DFT results

Within optB88-vdW//rev-vdW-DF2, the reaction CH2C* → CH2* + C* on Si-terminated tetragonal MoSi2(112) (remark: not checked against measurements; the surface itself rearranges) is found to have a reaction energy (each species adsorbed separately) of 0.78 eV.
Within HSE06-D3(BJ)//r2SCAN+rVV10, the etch step (*N)2SiF2 + HF(g) + iPrOH(g) → (*N)SiF3 + *NH + CH3(CH(CH3)(OH))(g) (HF breaking the Si-N back bond, with iPrOH as the proton's relay; once the site has reacted with 1 HF; the site also has a dative bond to *NH2) on β-Si3N4(0001) with 6.0 NH2 and 6.0 NH per nm² (1.50 nm² cell) (remark: not checked against measurements; a lower adsorbed state, with the proton already passed, may exist) is found to have a co-adsorption energy of both molecules before reaction (negative if bound) of -1.49 eV.
Within r2SCAN+rVV10, the reaction O-H* + SiMe3(NEt2) → O-SiMe3* + HNEt2 (first ligand exchange) on amorphous SiO2 surface bearing 4.1 OH groups per nm² (1.45 nm² supercell) (remark: one patch of a glass that a learned potential made; the reference surface relaxed to a lower form) is found to have a length of the new Si-O bond in the product of 1.69 Å.
An O atom (bonded to 2 Ga and 1 Zn; 2.98 Å from the defect) at an O vacancy (charge +2; the missing O was bonded to 1 In and 3 Zn; nearest metals Zn at 2.1 Å, In at 2.2 Å, Zn at 2.7 Å, Zn at 2.8 Å and Ga at 3.3 Å) in low-density amorphous InGaZnO4 (5.53 g/cm³) was studied in DFT-r2SCAN (remark: such values missed their lab check; a learned potential made the glass; the sign means little, as η is near 1), where its quadrupole coupling C_Q of ¹⁷O equals 3.77 MHz and its field-gradient asymmetry η equals 0.97.